Compound & Symmetry & Method & Result \\
\hline
ordered Mg$_{0.5}$Zn$_{0.5}$F$_{2}$ & I4$_{1}$md & GGA-PBEsol & arithmetic mean of the Voigt and Reuss shear moduli 42.22 GPa; Young's modulus (Voigt–Reuss–Hill average) 111.9 GPa; maximum phonon frequency at Γ (simulation cell) 512.9 1/cm; energy of mixing ΔE$_{mix}$ (reference states: MgF$_{2}$ and ZnF$_{2}$, both in space group P42/mnm) 1.542 meV per atom; ν (Hill average) 0.325; v$_{L}$ (polycrystal) 6.330 km s⁻¹ \\
ordered Ga$_{0.5}$Al$_{0.5}$N & R$\bar{3}$m & PET-MAD-S 1.6 (machine-learned potential) & arithmetic mean of the Voigt and Reuss shear moduli 173.3 GPa; Young's modulus (Voigt–Reuss–Hill average) 423.7 GPa; C11 546.0 GPa; C12 137.3 GPa; C13 80.79 GPa; C33 601.4 GPa \\
Al4PSb3 & R3m & GGA-PBEsol & arithmetic mean of the Voigt and Reuss shear moduli 30.97 GPa; Young's modulus (Voigt–Reuss–Hill average) 79.02 GPa; C11 103.9 GPa; C12 36.92 GPa; C13 32.75 GPa \\
Mg$_{6}$Bi$_{3}$Sb & Cm & PET-OMAD-S (machine-learned potential) & arithmetic mean of the Voigt and Reuss shear moduli 15.94 GPa; Young's modulus (Voigt–Reuss–Hill average) 41.98 GPa; maximum phonon frequency at Γ (simulation cell) 265.8 1/cm; energy of mixing ΔE$_{mix}$ (reference states: Mg$_{3}$Sb$_{2}$ and Mg$_{3}$Bi$_{2}$, both in space group P$\bar{3}$m1) 2.209 meV per atom; ν (Hill average) 0.317; v$_{L}$ (polycrystal) 3.292 km s⁻¹ \\